Computed values

r2SCAN predicts that the (101) facet of marcasite-type RuN2 (remark: on (101), next to N and Ru) has a barrier to splitting adsorbed H2 in r2SCAN of 0.92 eV, a barrier to splitting gaseous H2 in r2SCAN of 0.47 eV, an energy of H2's fragments side by side in r2SCAN of -0.18 eV and a transition-state energy for splitting H2 in r2SCAN of 0.47 eV.
r2SCAN+rVV10 gives Cs2C2O4 (space group P21/c) a calculated band gap of 4.6 eV.
r2SCAN predicts that HfTi12Ge11O48 (space group Cmmm) has a net magnetic moment of 0.0 μB per atom.
When SnO2 (P42/mnm) is measured, the band gap is 3.59 eV (rutile) and the band gap is 3.7 eV (rutile, 0 K). HSE06 predicts that rutile SnO2 (space group P42/mnm) has a calculated least direct gap of 2.84 eV and a calculated band gap with spin-orbit coupling of 2.85 eV.
r2SCAN gives the (001) facet of inverse spinel MgFe2O4 (space group P4122) (on: anion) an adsorption energy of H on an anion of -1.74 eV.
r2SCAN gives CuBe3 (space group R3m) a formation energy of -0.1 eV per atom.
Measurements on Ag (Fm-3m) find a density of 10.5 g/cm³ (bulk). LDA gives Ag (space group P-3m1) a density of 10.31 g/cm³, an energy above competing phases of 95 meV/atom and a states at Fermi level of 0.27 per eV per atom.
PBEsol predicts that La3SnN (space group Pm-3m) has a shear modulus of 46 GPa and a Young's modulus of 115 GPa.
r2SCAN+U, scaled to measurement predicts that Mg2SnS4 (space group P4122) has an energy of Mn²⁺'s emission from r2SCAN+U of 2.12 eV.
r2SCAN predicts that Ta6Au7C4 (space group R-3m) has a volume of 15 Å³ per atom.
r2SCAN gives the (112) facet of Ti2TcFe (space group P4/mmm) a surface energy of 2.7 J/m².
In the lab, OsSi (P213) shows a density of 13.71 g/cm³ (FeSi type). r2SCAN gives FeSi-type OsSi (space group P213) a density of 13.47 g/cm³, an energy above competing phases of -2 meV/atom and a cohesive energy of 6.77 eV/atom.
r2SCAN+rVV10 predicts that SnSb3S3Br5 (space group P1) has a density of 4.81 g/cm³ and a cohesive energy of 2.92 eV/atom.
r2SCAN predicts that MgMnSc4S8 (space group F-43m) has a calculated least direct gap of 1.48 eV.
PBEsol gives HfGe2O6 (space group P-31m) a formation energy of -2.3 eV per atom.
r2SCAN+rVV10 predicts that the (10-13) surface of LiNbSeS (space group P63mc) (remark: may be polar) has a surface energy of 1.4 J/m².
r2SCAN gives the (100) facet of FeSiP6 (space group C2/m) (NM calculation) a surface energy of 1.0 J/m².
DD-r2SCANH with spin-orbit coupling gives Cs3In2AlTe6 (space group I4/mcm) a calculated band gap of 2.3 eV.
r2SCAN gives the (110) facet of LiRhZnGe (space group F-43m) (remark: on (110), next to Rh and Zn) an energy of H2's fragments side by side in r2SCAN of -0.34 eV.
r2SCAN gives V4C2H (space group P-3m1) a density of 5.69 g/cm³, an energy above competing phases of 27 meV/atom, a cohesive energy of 5.70 eV/atom and a states at Fermi level of 0.57 per eV per atom.
HSE06 gives Th3NpO8 (space group I-43m) a calculated band gap of 3.5 eV.
r2SCAN+U gives the (110) facet of Ni(NO3)2 (space group P21/c) a surface energy of 0.3 J/m².
Experiment gives Ba2PbO4 (tetragonal, I4/mmm) a density of 7.34 g/cm³. PBEsol gives Ba2PbO4 (space group Pbam) a density of 7.39 g/cm³ and an energy above competing phases of 44 meV/atom.
r2SCAN predicts that the (0001) surface of CdTa3S6 (space group P6322) has a work function of 5.0 eV.